First-principles data

* Si3N4 on Si(001), Si atom (bonded to 4 Si at 2.35 to 2.42 Å; 2.3 Å from the defect's centre; 7.8 Å into the Si from the other interface) at a Si vacancy (charge -1; spin moment 1 μB; 9.3 Å into the Si from the interface) in a stack: PBEsol ΔSCF on HSE06 geometries (remark: atoms' shifts narrowly missed their lab check; one small model of the interface; the frozen core made Si's shifts 12% too large in test molecules) initial-state part of the Si 2p shift (relative to the mean line inside the Si without the defect) -0.22 eV, final-state (screening) part of the Si 2p shift (relative to the mean line inside the Si without the defect) -0.10 eV